DFT results

Calculations on Au2HgGeS3Se (Cm) with PBE0-1/3 (remark: doubtful: it relaxed to a cell whose proportions differ from the given one's by over 8%) yield an average volume per atom of 24.8 Å3/atom. Calculations on MoRuIrO6 (P-3m1) (at 6 GPa) with HSE06 yield a net magnetic moment μ of 0.21 μB/atom. With LDA, we obtain for AsNO (#24) (lattice fixed to that of PNO) a harmonic average of the effective mass of holes over crystal directions of 1.509 mₑ, a Voigt–Reuss–Hill shear modulus of 19.13 GPa, a VRH Young's modulus of 52.54 GPa, a Poisson's ratio ν_H in the Hill approximation of 0.373 and a polycrystalline longitudinal elastic wave velocity v_l of 4.433 km/s. With BEEF-vdW, we obtain for Ba2LuBiO6 (C2/m) a formation enthalpy of -2.53 eV atom⁻¹. With MACE-MPA-0 (machine-learned potential), we obtain for Ni₆Ti₂HfMg₃ (#65) a K_0 of 89 GPa. With HSE06+D3, we obtain for As2O3 (R3m) a calculated band gap of 4.53 eV. In the lab, As2O3 (monoclinic, P21/c) shows a band gap of 4.0 eV. Calculations on Ti₃HfSi₄ (#47) with r2SCAN yield a lattice constant a of 3.695 Å, a unit-cell parameter b of 4.300 Å, a c-axis length of 7.640 Å, a crystallographic density D_x of 5.943 g/cc, an average nearest-neighbor distance of 2.639 Å and a minimum first-shell coordination distance d_min of Si of 2.612 Å. Calculations on CrV₂ZrC₄ (#160) with MACE-MPA-0 (machine-learned potential) yield a Voigt–Reuss–Hill shear modulus of 160.2 GPa, a VRH Young's modulus of 409.2 GPa, an elastic tensor component C11 of 481.2 GPa, an elastic tensor component C12 of 176.5 GPa, an elastic tensor component C13 of 229.3 GPa and an elastic tensor component C33 of 533.8 GPa. Calculations on In₂BeSiN₄ (#121) with PBEsol yield a Debye temperature Θ_D from the average sound velocity of 561.9 K. Calculations on AuAgCa₂As₂ (#187) with r2SCAN yield an average volume per atom of 22.4 Å3/atom. With r2SCAN, we obtain for Pt3Ni3PdSi2 (I-4m2) (at 6 GPa) a lattice constant a of 3.728 Å, a c-axis length of 18.58 Å, a crystallographic density D_x of 11.88 g/cc, an average nearest-neighbor distance of 2.353 Å and a mean Pd-site bond distance (CN = 8) of 2.603 Å. Calculations on VMo₃ (#63) with PBEsol yield a mean density of states in a window of roughly ±0.2 eV centred on E_F of 0.560 states/eV per atom. With r2SCAN, we obtain for cadmium metaborate (CdB₂O₄) (#66) (remark: doubtful) a harmonic average of the effective mass of holes over crystal directions of 1.747 mₑ. Calculations on NbTa₃Zr₂N₂ (#99) ((001)-plane biaxial strain: +1.6%, cell clamped out of plane) with r2SCAN yield an average nearest-neighbor distance of 2.311 Å, a minimum first-shell coordination distance d_min of Nb of 2.831 Å and a longest center-to-vertex distance in the Nb coordination polyhedron of 2.906 Å. Calculations on C₁₃P₂ (#166) with PET-MAD-S 1.6 (machine-learned potential) yield an average volume per atom of 7.1 Å3/atom. Calculations on In₄NAs₃ (#25) with r2SCAN yield a lattice constant a of 4.115 Å, a unit-cell parameter b of 8.327 Å, a c-axis length of 5.757 Å, a crystallographic density D_x of 5.876 g/cc, an average nearest-neighbor distance of 2.413 Å and a minimum first-shell coordination distance d_min of In of 2.201 Å. Calculations on Sn₄Co₃ (#166) (lattice fixed to that of Rh₃Sn₄) with r2SCAN yield a mean density of states in a window of roughly ±0.2 eV centred on E_F of 0.401 states/eV per atom, a spin polarisation in the vicinity of the Fermi level of 11.26 % and a max. atomic spin moment m_s of 1.526 μ_B. Calculations on Pb3Te4 (R-3m) with r2SCAN+rVV10 yield a calculated band gap of 0.00 eV. Calculations on MoCo3Si2 (P4/mmm) with SevenNet-l3i5 (machine-learned potential) (remark: without LO-TO splitting) yield a highest Γ-point phonon frequency of 356 cm^-1. Calculations on Rh₆Ru₂Cr (#12) ((001) biaxial strain, ε = +2.4%) with r2SCAN yield an average volume per atom of 13.9 Å3/atom. With HSE06, we obtain for FePSe (#14) (uniaxially strained by +1.5% along [001]) a calculated band gap of 1.09 eV. Calculations on GaNb₄C₂As (#187) (at a pressure of 3 GPa) with TM yield a calculated band gap of 0.00 eV. Calculations on Pt₃Zr₅ (#115) with PBEsol yield a mean density of states in a window of roughly ±0.2 eV centred on E_F of 0.704 states/eV per atom. With PBEsol, we obtain for V2CrIr9 (P4/mmm) (remark: doubtful: two programs disagree under PBEsol) a mean density of states in a window of roughly ±0.4 eV centred on E_F of 0.729 states/eV per atom and a max. atomic spin moment m_s of 1.476 μ_B.